Simulation summary

We ran HISS on the La-vacancy pair (La_Al–Va_O) in alpha-alumina (net spin 0 μB at charge +2 and 1 μB at charge +1, in a metastable form at charge +2) (remark: this method missed its lab check) and found that its ε(2+/+) − E_v is 4.53 eV and its E_c − ε(2+/+) is 4.92 eV.